Calculated properties

compound; space group; system; functional; result
rubidium molybdenum sulfide Rb4MoS4; P-43m; strained +3.6% in shear between [110] and [001]; WC; magnetic moment 0.22 μB per atom
Sr-Pd-Tl compound SrPdTl; P-62m; -; PET-OMat-S (machine-learned potential); "Voigt–Reuss–Hill shear modulus 20.21 GPa; Young's modulus (Voigt–Reuss–Hill average) 52.83 GPa; C11 72.82 GPa; C12 35.73 GPa; C13 34.67 GPa; C33 57.98 GPa"